First-principles data

[r²SCAN+rVV10] CsTlSO4 (P-3m1): mass per unit volume = 5.57 g/cm3, energy relative to competing phases = 39 meV per atom, cohesive energy E_c = 4.23 eV atom⁻¹
[r²SCAN+D4] trigonal ThH2I2 (P-3m1): mass per unit volume = 7.07 g/cm3, energy relative to competing phases = -112 meV per atom
[r2SCAN] tetragonal CuZn2AlS4 (I-4): mass per unit volume = 3.83 g/cm3, energy relative to competing phases = 3 meV per atom, cohesive energy E_c = 3.75 eV atom⁻¹
[r²SCAN+rVV10] orthorhombic RaSe (Cmcm): mass per unit volume = 7.01 g/cm3, energy relative to competing phases = 97 meV per atom, cohesive energy E_c = 4.34 eV atom⁻¹; vs measured: RaSe (Fm-3m): density 6.43 g/cm³
[r²SCAN+rVV10] monoclinic SnAsBr (P21/m): mass per unit volume = 5.50 g/cm3, cohesive energy E_c = 2.94 eV atom⁻¹, D(E_F) = 0.25 per eV per atom
[r2SCAN] trigonal K2MgPb6 (P-3m1): mass per unit volume = 7.47 g/cm3, energy relative to competing phases = 18 meV per atom, cohesive energy E_c = 2.47 eV atom⁻¹, D(E_F) = 0.38 per eV per atom
[PBEsol] trigonal ordered Ba1.5Sr0.5Pd (P-3m1): mass per unit volume = 4.72 g/cm3, D(E_F) = 0.45 per eV per atom
[r²SCAN+rVV10] rhombohedral In2Pb4Sn (R-3m): mass per unit volume = 9.72 g/cm3, cohesive energy E_c = 2.99 eV atom⁻¹, D(E_F) = 0.50 per eV per atom
[r²SCAN+rVV10] monoclinic CsInGeTe4 (P2): mass per unit volume = 4.73 g/cm3, energy relative to competing phases = 87 meV per atom, cohesive energy E_c = 2.96 eV atom⁻¹
[r²SCAN+rVV10] trigonal Rb2MgGeBr6 (P-3m1): mass per unit volume = 3.92 g/cm3, energy relative to competing phases = 27 meV per atom, cohesive energy E_c = 3.13 eV atom⁻¹
[PBEsol] tetragonal Cu3InSe4 (I-42m): mass per unit volume = 5.93 g/cm3, D(E_F) = 0.68 per eV per atom
[r²SCAN+rVV10] ThAsTe (P4/nmm): mass per unit volume = 8.81 g/cm3, energy relative to competing phases = 12 meV per atom, cohesive energy E_c = 5.34 eV atom⁻¹, D(E_F) = 0.21 per eV per atom
[r2SCAN] trigonal BaGeTeO6 (P312): mass per unit volume = 5.44 g/cm3, energy relative to competing phases = -55 meV per atom, cohesive energy E_c = 4.76 eV atom⁻¹
[r2SCAN] orthorhombic Li4Y3Ge4 (Immm): mass per unit volume = 4.71 g/cm3, energy relative to competing phases = -5 meV per atom, cohesive energy E_c = 3.86 eV atom⁻¹, D(E_F) = 0.21 per eV per atom
[r2SCAN] orthorhombic TlAlO2 (Pnma): mass per unit volume = 7.14 g/cm3, energy relative to competing phases = -10 meV per atom, cohesive energy E_c = 5.17 eV atom⁻¹
[r2SCAN] tetragonal AgZnVO4 (I-4): mass per unit volume = 4.49 g/cm3, energy relative to competing phases = 19 meV per atom, cohesive energy E_c = 4.70 eV atom⁻¹
[r2SCAN] trigonal LiSiAsS (P3m1): mass per unit volume = 2.87 g/cm3, energy relative to competing phases = 33 meV per atom, cohesive energy E_c = 3.79 eV atom⁻¹
[r²SCAN+rVV10] Ba4Sb2O (I4mm): mass per unit volume = 5.33 g/cm3, energy relative to competing phases = -66 meV per atom, cohesive energy E_c = 4.29 eV atom⁻¹
[r²SCAN+rVV10] triclinic CdAlCl4 (P-1): mass per unit volume = 2.92 g/cm3, energy relative to competing phases = 12 meV per atom, cohesive energy E_c = 3.30 eV atom⁻¹
[r²SCAN+rVV10] orthorhombic V2O5 (Pnma): mass per unit volume = 3.49 g/cm3, energy relative to competing phases = 26 meV per atom, cohesive energy E_c = 5.93 eV atom⁻¹; vs measured: V2O5 (Pmmn): density 3.35 g/cm³ (298 K), cohesive energy 5.56 eV per atom
[r2SCAN] LaBi3O4S2 (Pm): mass per unit volume = 7.99 g/cm3, cohesive energy E_c = 4.44 eV atom⁻¹
[r²SCAN+rVV10] Ag2GeS3 (Cmc21): mass per unit volume = 4.85 g/cm3, energy relative to competing phases = 7 meV per atom, cohesive energy E_c = 3.55 eV atom⁻¹; vs measured: density 4.82 g/cm³ (orthorhombic, experimental)
[PBE] kotulskite (PdTe) (P63/mmc): mass per unit volume = 8.80 g/cm3, energy relative to competing phases = -17 meV per atom, cohesive energy E_c = 3.41 eV atom⁻¹, D(E_F) = 0.54 per eV per atom; vs measured: density 9.18 g/cm³ (kotulskite, nickeline type), cohesive energy 3.24 eV per atom (heats of formation)
[r²SCAN+rVV10] orthorhombic ZrSi2 (Cmcm): mass per unit volume = 4.90 g/cm3, energy relative to competing phases = -15 meV per atom, cohesive energy E_c = 5.89 eV atom⁻¹, D(E_F) = 0.21 per eV per atom; vs measured: density 4.9 g/cm³ (300 K)
[r²SCAN+rVV10] monoclinic PbBr2 (C2/m): mass per unit volume = 6.35 g/cm3, cohesive energy E_c = 3.03 eV atom⁻¹; vs measured: PbBr2 (Pnma): density 6.66 g/cm³, cohesive energy 2.4 eV per atom
[r²SCAN+rVV10] cubic Sc2Ru6C (Fm-3m): mass per unit volume = 9.46 g/cm3, energy relative to competing phases = 103 meV per atom, cohesive energy E_c = 6.43 eV atom⁻¹, D(E_F) = 1.35 per eV per atom
[r²SCAN+rVV10] rhombohedral NaHfS2 (R-3m): mass per unit volume = 5.78 g/cm3, energy relative to competing phases = 37 meV per atom, cohesive energy E_c = 5.19 eV atom⁻¹, D(E_F) = 0.31 per eV per atom
[r2SCAN] rhombohedral AgBiS2 (R-3m): mass per unit volume = 7.10 g/cm3, energy relative to competing phases = 11 meV per atom, cohesive energy E_c = 3.06 eV atom⁻¹; vs measured: AgBiS2 (matildite, P-3m1): density 6.99 g/cm³ (calculated from X-ray cell)
[r²SCAN+rVV10] ThCr2Si2-type BaNi2As2: mass per unit volume = 6.80 g/cm3, energy relative to competing phases = -7 meV per atom, cohesive energy E_c = 4.39 eV atom⁻¹, D(E_F) = 0.69 per eV per atom
[r2SCAN] orthorhombic Ta6Cu4Ga3 (Pnma): mass per unit volume = 13.30 g/cm3, energy relative to competing phases = 1 meV per atom, cohesive energy E_c = 5.74 eV atom⁻¹, D(E_F) = 0.49 per eV per atom
[r²SCAN+D4] orthorhombic Hg2AsBr (Pmma): mass per unit volume = 7.50 g/cm3, energy relative to competing phases = 18 meV per atom
[r2SCAN] tetragonal ordered Ga0.4Al0.6 (P4/mmm): mass per unit volume = 4.32 g/cm3, energy relative to competing phases = 40 meV per atom, D(E_F) = 0.35 per eV per atom